DFT results

The $\mathrm{Zn_{Cu}}$ defect in Cu2 In2 S3 Te1 (#5) (1 in every 8 substituted) was studied in HSE, where its computed widest band gap in the vicinity of the Fermi level equals 0.960 eV and its computed electronic gap between occupied and empty levels equals 0.000 eV.
Within r²SCAN, Sn substituting for Ge (6-fold site) in CaGe2O5 (Pbam) (1 in 8) is found to have a computed widest band gap in the vicinity of the Fermi level of 3.632 eV and a computed electronic gap between occupied and empty levels of 3.632 eV.
Within HSE06+SOC, a neutral O interstitial in Cs2Li2HfSe4 (C222) (36-atom cell) is found to have a computed widest band gap in the vicinity of the Fermi level of 3.502 eV and a computed electronic gap between occupied and empty levels of 3.502 eV.
The neutral $\mathrm{C_{Ge}}$ defect (next to 2 Ge and 2 Si) in C3 Ge3 Si2 (#42) (40-atom supercell) was studied in HLE17, where its computed widest band gap in the vicinity of the Fermi level equals 1.028 eV and its computed electronic gap between occupied and empty levels equals 1.028 eV.
The neutral $\mathrm{Ga_{Se}}$ defect (site 4 of 7) in a sheet of Ga2 In6 Se7 Te1 (32-atom supercell) was studied in HSE (remark: doubtful), where its computed widest band gap in the vicinity of the Fermi level equals 0.866 eV.
The neutral $\mathrm{Ta_{Al}}$ defect (site 2 of 2) in Al2 Nb1 O8 Ta1 (#5) (24-atom supercell) was studied in SOGGA (remark: doubtful: the moment doesn't fit the electron count, so bands are partly filled on this k-mesh), where its computed widest band gap in the vicinity of the Fermi level equals 2.687 eV and its computed electronic gap between occupied and empty levels equals 0.000 eV.
Within HSE, a neutral I interstitial in CsCu2Cl2I (P21/m) (24-atom cell) is found to have a computed widest band gap in the vicinity of the Fermi level of 1.797 eV, a computed electronic gap between occupied and empty levels of 0.749 eV, a total spin moment m$_s$ of the cell of 1 μ_B and a largest on-site spin moment of 0.370 μ_B.
Within HSE, the $\mathrm{Y_{Sr}}$ defect in Ba1 Mn1 O4 Sr1 (#107) (1 in every 4 substituted) is found to have a computed widest band gap in the vicinity of the Fermi level of 0.735 eV, a computed electronic gap between occupied and empty levels of 0.000 eV, a total spin moment m$_s$ of the cell of 1 μ_B and a largest on-site spin moment of 3.398 μ_B.